Computed values

adsorbed AlCp(CH₃CH(CH₂)CH₃)2 on the Al–Rh-terminated (110) surface of RhAl | rev-vdW-DF2 (remark: some starts fell apart, so it may be short-lived) | d(Al_ads–Rh_surf), shortest 2.49 angstrom | shortest Al(adsorbate)–Al(surface) bond length 2.82 angstrom | d(C_ads–Al_surf), shortest 2.17 angstrom | d(C_ads–Rh_surf), shortest 2.23 angstrom | longest aluminum-carbon bond length in the adsorbate 2.43 angstrom | longest intra-adsorbate C-C bond length 1.53 angstrom
AlMe3 adsorbed on bare Rh(111), coverage 1.01 per nm², intact | rev-vdW-DF2 | length of the shortest adsorbate-to-surface Al-Rh bond 2.46 angstrom